First-principles data

Task: estimate the HSE06 result for the (100) surface plane of In3BiTe4 in I4/mmm (6.2 Å thick) (remark: doubtful).
Answer: density of states within about 0.2 eV of the Fermi level 0.329 states/eV per atom

Task: estimate the r2SCAN result for Mo3MnAl2C2 in P3m1.
Answer: density of states within about 0.2 eV of the Fermi level 0.453 states/eV per atom, spin polarisation near the Fermi level -19.61 % and largest spin moment on one atom 2.422 μB

Q: What does HSE06 give for the (010) surface plane of Hf5ZrRu6 in Cmmm (6.8 Å thick) (remark: doubtful)?
A: The density of states within about 0.2 eV of the Fermi level is 0.479 states/eV per atom.

Task: estimate the r2SCAN result for the (0001) surface plane of NbNi3 in P6_3/mmc (8.5 Å thick).
Answer: density of states within about 0.2 eV of the Fermi level 0.679 states/eV per atom

Task: estimate the BEEF-vdW result for the (10-10) surface plane of Ni7Cu2 in P-62m (17.6 Å thick).
Answer: density of states within about 0.2 eV of the Fermi level 1.535 states/eV per atom, spin polarisation near the Fermi level -77.59 % and largest spin moment on one atom 0.712 μB

Task: estimate the r2SCAN result for Ti4RuAg in P4/mmm.
Answer: density of states within about 0.2 eV of the Fermi level 0.522 states/eV per atom

Q: What does r2SCAN+SOC give for the (11-20) surface plane of La2Zr3Zn2 in R3m (10.2 Å thick)?
A: The density of states within about 0.2 eV of the Fermi level is 1.073 states/eV per atom.

Q: What does r2SCAN give for a 2D form of MgSc2Br6 in C2/m (3 ML)?
A: The density of states within about 0.2 eV of the Fermi level is 0.642 states/eV per atom.

Q: What does r2SCAN give for the (11-20) surface of CoPt2Ni3 in P3m1 (7.9 Å film)?
A: The density of states within about 0.2 eV of the Fermi level is 0.879 states/eV per atom, the spin polarisation near the Fermi level is -59.91 % and the largest spin moment on one atom is 2.153 μB.

Q: What does r2SCAN give for a (110)-oriented slab of Fe2CuAl3 (approximately 8 Å thick, with Ag on the outermost Cu sites)?
A: The density of states within about 0.2 eV of the Fermi level is 0.379 states/eV per atom, the spin polarisation near the Fermi level is -24.17 % and the largest spin moment on one atom is 2.625 μB.

Q: What does r2SCAN give for the (10-10) surface plane of Ni6Ge2Si in P-62m (11.1 Å thick)?
A: The density of states within about 0.2 eV of the Fermi level is 0.507 states/eV per atom.

Task: estimate the HSE12s result for the (110) surface plane of Hf4MoPd3 in P4/mmm (11.5 Å thick).
Answer: density of states within about 0.2 eV of the Fermi level 0.753 states/eV per atom

Q: What does HSE06 give for the (11-20) surface plane of Zr2TaMoC4 in R3m (6.4 Å thick)?
A: The density of states within about 0.2 eV of the Fermi level is 0.299 states/eV per atom.

Q: What does HSE06 give for the (100) surface of CaPdAgSi2 in I-4m2 (10.5 Å film)?
A: The density of states within about 0.2 eV of the Fermi level is 0.407 states/eV per atom.

Task: estimate the PBEsol result for the (110) surface plane of TaCo in Cmcm (4.2 Å thick).
Answer: density of states within about 0.2 eV of the Fermi level 1.022 states/eV per atom

Task: estimate the r2SCAN+SOC result for TaW4 in I4/m.
Answer: density of states within about 0.2 eV of the Fermi level 0.343 states/eV per atom

Q: What does r2SCAN give for the (11-20) surface plane of AuGa in P6_3/mmc (7.7 Å thick)?
A: The density of states within about 0.2 eV of the Fermi level is 0.327 states/eV per atom.

Q: What does HSE06 give for the (101) surface plane of Cu2PS4 in I-42m (13.8 Å thick)?
A: The density of states within about 0.2 eV of the Fermi level is 0.645 states/eV per atom.

Q: What does v2-sregTM give for WNi2 in Immm?
A: The density of states within about 0.2 eV of the Fermi level is 0.589 states/eV per atom and the mean Fermi velocity is 4.210 10⁵ m/s.

Task: estimate the r2SCAN+rVV10 result for the (100) surface plane of CaRhIrSn2 in P4/nmm (8.8 Å thick).
Answer: density of states within about 0.2 eV of the Fermi level 0.474 states/eV per atom

Q: What does SG4 give for the (100) surface of ScNiC2 in P4/nmm (6.7 Å film)?
A: The density of states within about 0.2 eV of the Fermi level is 0.517 states/eV per atom.

Q: What does r2SCAN give for the (101) surface plane of SrRh2Sn2 in I4/mmm (4.1 Å thick) (remark: doubtful)?
A: The density of states within about 0.2 eV of the Fermi level is 0.714 states/eV per atom.

Task: estimate the PBEsol result for the (100) surface plane of WSi2C3 in I-4m2 (6.2 Å thick).
Answer: density of states within about 0.2 eV of the Fermi level 0.386 states/eV per atom

Task: estimate the TASK result for ZrTiSe2Te2 in P2/m.
Answer: density of states within about 0.2 eV of the Fermi level 0.153 states/eV per atom